Simulation summary

Q: What does HSE give for amorphous GeAsS (atomic ratio Ge:As:S = 21.5:14:64.5) (remark: a learned potential made the glass)?
A: The calculated electronic band gap ignoring tail states is 3.00 eV.

Q: What does r²SCAN with HSE06's shift give for amorphous InSb$_{3}$TeSe$_{5}$ (remark: a learned potential made the glass)?
A: The index of refraction at 1550 nm is 3.421.

Task: estimate the r²SCAN+rVV10 result for amorphous C:H (50 at.% C and 50 at.% H, ρ = 1.605 g/cm³) (remark: a learned potential made the glass).
Answer: Young modulus 72.9 GPa, average coordination number 3.45, average bond length 1.480 angstrom, energy of formation ΔE$_{f}$ 0.0573 eV/atom and mean normal stress (positive in compression) 4.8 GPa

Q: What does r²SCAN+rVV10 give for amorphous GeSbSe (atomic ratio Ge:Sb:Se = 24:46:30) (remark: a learned potential made the glass)?
A: The density ρ is 5.488 g cm⁻³, the Young modulus is 31.0 GPa, the average coordination number is 2.98, the average bond length is 2.665 angstrom and the energy of formation ΔE$_{f}$ is -0.00568 eV/atom.

Task: estimate the r²SCAN with HSE06's shift result for amorphous P14Se47Te39 (remark: a learned potential made the glass).
Answer: index of refraction at 1550 nm 3.676

Q: What does r²SCAN with HSE06's shift give for amorphous Zn$_{18.8}$Ge$_{10.9}$W$_{6}$Si$_{1.9}$O$_{62.4}$ (remark: a learned potential made the glass)?
A: The calculated optical band gap E$_{g}$ from the Tauc plot is 4.05 eV and the index of refraction at 633 nm is 1.846.

Task: estimate the r²SCAN with HSE06's shift result for amorphous InSiSbSe (atomic ratio In:Si:Sb:Se = 7:14:35:44) (remark: a learned potential made the glass).
Answer: index of refraction at 1550 nm 3.914

Q: What does r²SCAN+D3 give for amorphous AsS (atomic ratio As:S = 54:46) (remark: a learned potential made the glass)?
A: The per-atom formation energy is -0.0223 eV/atom.

Q: What does r²SCAN+rVV10 give for amorphous Si89Al11 oxynitride with 35% N (remark: a learned potential made the glass)?
A: The density ρ is 2.632 g cm⁻³, the Young modulus is 132 GPa, the mean number of nearest neighbours around a cation is 4.01, the average bond length is 1.689 angstrom and the energy of formation ΔE$_{f}$ is -2.22 eV/atom.

Task: estimate the r²SCAN with HSE06's shift result for amorphous SiB:H (29 at.% Si, 66 at.% B and 5 at.% H, ρ = 2.212 g/cm³) (remark: a learned potential made the glass; this method failed a lab check: refractive index).
Answer: index of refraction at 633 nm 3.427

Task: estimate the r²SCAN+rVV10 result for amorphous SiC$_{4.263}$ (ρ = 2.675 g/cm³) (remark: a learned potential made the glass).
Answer: Young modulus 282 GPa, average coordination number 3.46, average bond length 1.651 angstrom, energy of formation ΔE$_{f}$ 0.555 eV/atom and mean normal stress (positive in compression) 4.6 GPa

Task: estimate the r²SCAN+rVV10 result for amorphous Zn$_{23.3}$Ge$_{8.9}$W$_{6.6}$O$_{61.1}$ (remark: a learned potential made the glass).
Answer: density ρ 5.506 g cm⁻³, Young modulus 65.4 GPa, mean number of nearest neighbours around a cation 4.41, average bond length 1.904 angstrom and energy of formation ΔE$_{f}$ -1.81 eV/atom